compound & space group & functional & net magnetization [μB/atom] \\
\hline
C15 Be$_{2}$Cu & - & GGA-PBE & 0.00 \\
VBaK$_{2}$As$_{2}$ & C2/m & r²SCAN & 0.50 \\